With r²SCAN molecular dynamics, we obtain for the recoil ejection of O from the surface of initially bare cubic TaN(100), then modified (added O: 5.2 per nm²) (kick along the outward normal to the O atom, which has 2 O-Ta bonds to the surface and is outermost, 0.77 nm² cell at 0 K, one trajectory after a recoil of 8.864 eV) a greatest force pulling the O back of 5.58 eV/Å, a rise of the O at the greatest force of 0.80 Å, an angle of its flight from the normal (as the O comes clear) of 28 degrees, a kinetic energy of its lateral motion (as the O comes clear) of 0.19 eV, a kinetic energy of the slab (as the O comes clear) of 0.27 eV and a largest displacement in the slab (as the O comes clear) of 0.19 Å.